Simulation summary

Crystal	System	Functional	Remark	I_IR per cell (in-plane, x + y) [km/mol]
Cl:Si(001)-2×1	band of the symmetric Si-Cl stretch of Cl bonded to Si (mixed with the Ge-Si stretch of Si bonded to three Cl and Ge; skeletal bend at Si bonded to three Cl and Ge; one mode per cell) at the reacting site after the step SiCl2(g) + Cl* → SiCl3* (at a surface Ge atom next to Ge), 2.4 nm² surface cell	GGA-PBEsol	not checked against measurements; the product may have lower forms; rough, from few k-points	120